Simulation summary

HfTiTe4 [I-4m2]
functional: PBEsol+DMFT
largest persistent d-electron local moment in the paramagnet: 0.151 μ_B
largest instantaneous d-shell magnetic moment: 1.565 μ_B
ratio of the quasiparticle effective mass to the band mass: 1.112

HfZrMoNi [#99]
functional: PBEsol+DMFT
largest persistent d-electron local moment in the paramagnet: 0.115 μ_B
largest instantaneous d-shell magnetic moment: 1.725 μ_B
ratio of the quasiparticle effective mass to the band mass: 1.120

TiIrPtCo [#47]
functional: PBEsol+DMFT
largest persistent d-electron local moment in the paramagnet: 0.373 μ_B
largest instantaneous d-shell magnetic moment: 1.575 μ_B
ratio of the quasiparticle effective mass to the band mass: 1.413

ZnV₂O₄ [#227]
functional: PBEsol+DMFT
remark: not the ground state
largest persistent d-electron local moment in the paramagnet: 1.914 μ_B
largest instantaneous d-shell magnetic moment: 2.134 μ_B